{"compound": "adsorbed NH on the (111) surface of platinum", "system": "periodic surface cell of 1.29 square nanometres", "method": "rev-vdW-DF2", "remark": "the surface itself rearranges; may be far too high, as forms that rebuild the surface were set aside", "work function (13.2 per nm²) [eV]": 2.86, "mean Bader charge per adsorbate (13.2 per nm²) [e]": -0.50}
{"compound": "CuAl2", "space_group": "I4/mcm", "system": "free-standing 0.8 nm thick (100) film, 8 atomic layers, both faces Al-terminated and cut 1.09 Å above the next Al layer", "method": "r2SCAN", "remark": "this method missed its lab check on elements' work functions", "work function [eV]": 4.38}
{"compound": "adsorbed CH3 on the (211) surface of rhodium", "system": "periodic surface cell of 1.07 square nanometres", "method": "rev-vdW-DF2", "remark": "the surface itself rearranges; at best metastable in rev-vdW-DF2", "work function (14.1 per nm²) [eV]": 4.75, "mean Bader charge per adsorbate (14.1 per nm²) [e]": -0.15}
{"compound": "TiN", "space_group": "Fm-3m", "system": "free-standing 0.61 nm thick (111) film, 5 atomic layers, both faces Ti-terminated", "method": "PBEsol on rescaled r2SCAN geometries", "remark": "this method missed its lab check on elements' work functions", "work function [eV]": 4.56}
{"compound": "Mo(110) slab, initially bare, with F surface coverage of 14.3 atoms per square nanometre", "system": "in-plane supercell area: 0.84 nm2", "method": "r2SCAN+rVV10", "remark": "this method missed its lab check on level shifts", "work function [eV]": 6.00, "change in work function from the unmodified surface [eV]": 1.33}
{"compound": "CH3O adlayer on the Si-terminated IrSi(011) surface (axes b < a < c)", "system": "periodic surface cell of 1.57 square nanometres", "method": "rev-vdW-DF2", "remark": "the surface itself rearranges", "work function (6.4 per nm²) [eV]": 4.13, "mean Bader charge per adsorbate (6.4 per nm²) [e]": -0.78, "work function (7.6 per nm²) [eV]": 3.89, "mean Bader charge per adsorbate (7.6 per nm²) [e]": -0.78, "work function (8.9 per nm²) [eV]": 3.41, "mean Bader charge per adsorbate (8.9 per nm²) [e]": -0.78}
{"compound": "acac overlayer on the mixed Al/Ni termination of NiAl(110)", "system": "1.64 nm² cell, acac: acetylacetonate", "method": "rev-vdW-DF2", "work function (0.6 per nm²) [eV]": 4.34, "mean Bader charge per adsorbate (0.6 per nm²) [e]": -2.07, "work function (1.2 per nm²) [eV]": 3.70, "mean Bader charge per adsorbate (1.2 per nm²) [e]": -0.99, "work function (1.8 per nm²) [eV]": 3.40, "mean Bader charge per adsorbate (1.8 per nm²) [e]": -1.00}
{"compound": "adlayer of NH2 on silicon-terminated RhSi (011) of MnP prototype (lattice constants b < a < c)", "system": "periodic surface cell of 1.58 square nanometres", "method": "rev-vdW-DF2", "remark": "the surface itself rearranges; at best metastable in rev-vdW-DF2; may be far too high, as forms that rebuild the surface were set aside", "work function (15.2 per nm²) [eV]": 2.51, "mean Bader charge per adsorbate (15.2 per nm²) [e]": -0.65}
{"compound": "pseudomorphic Pd/Mo(100)", "system": "1 atomic layer", "method": "r2SCAN+rVV10", "remark": "the slab's magnetism may be an artefact", "work function [eV]": 4.89, "shortest distance from the first layer to substrate Mo [Å]": 2.72, "Bader charge per atom of the first layer [e]": -0.49, "magnitude of the top layer's Hirshfeld spin moment per atom [μB]": 0.01, "top layer's d-band centre relative to the Fermi level [eV]": -2.47}
{"compound": "adsorbed NH2 on the (10-11) surface of ruthenium", "system": "periodic surface cell of 0.93 square nanometres", "method": "rev-vdW-DF2", "work function (1.1 per nm²) [eV]": 4.74, "mean Bader charge per adsorbate (1.1 per nm²) [e]": -0.31, "work function (4.3 per nm²) [eV]": 3.64, "mean Bader charge per adsorbate (4.3 per nm²) [e]": -0.35, "work function (7.6 per nm²) [eV]": 2.84, "mean Bader charge per adsorbate (7.6 per nm²) [e]": -0.37}
{"compound": "clean (0001) surface of cobalt", "system": "inhibitor layer of 3-hexyne (bound by hexyne → C6H9* + ½ H2), 0.7 molecules per nm² in a 1.47 nm² surface cell", "method": "r2SCAN+rVV10", "work function [eV]": 4.43}
{"compound": "pseudomorphic V/W(110)", "system": "3-ML overlayer", "method": "r2SCAN+rVV10", "work function [eV]": 3.71, "shortest distance from the first layer to substrate W [Å]": 2.62, "Bader charge per atom of the first layer [e]": 0.36, "magnitude of the top layer's Hirshfeld spin moment per atom [μB]": 2.10, "top layer's d-band centre relative to the Fermi level [eV]": 0.68}